Computed values

r2SCAN+rVV10 run on t-Hf0.5Zr0.5O2 (space group P42/nmc) with uncompensated vacancies on 1.56% of the O sublattice, epitaxially strained to the (111) plane of the polar phase at +2% biaxial strain, in its own lowest-energy orientation, single Hf16Zr16O63 SQS (remark: the tetragonal cell is distorted, and is tetragonal only on average) finished: volumetric mass density = 8.147 g cm⁻³, effective phonon frequency of the polar modes = 222 cm⁻¹
r2SCAN+rVV10 run on P21/c monoclinic phase of ZrO2 with Y dopants at 6.25% of cation sites and charge-neutralizing O vacancies at 1.56% of sites, epitaxially strained to the (001) plane of the polar phase at 0% biaxial strain, in its own lowest-energy orientation, single Zr30Y2O63 SQS finished: volumetric mass density = 5.783 g cm⁻³, effective phonon frequency of the polar modes = 348 cm⁻¹
RPBE on rescaled r2SCAN cells run on a-TiN, non-spin-polarized DFT (remark: not checked against measurements; a learned potential made the glass) finished: mass density (ρm) = 4.62 g cm⁻³
r2SCAN+rVV10 run on tetragonal (P42/nmc) HfO2:Y with Y at a cation-site fraction of 18.8% and compensating V_O at an O-site fraction of 4.69%, σ = 0, single SQS configuration, Hf26Y6O61 (remark: the tetragonal cell is distorted, and is tetragonal only on average; nearer to cubic than to tetragonal) finished: volumetric mass density = 9.512 g cm⁻³, effective phonon frequency of the polar modes = 246 cm⁻¹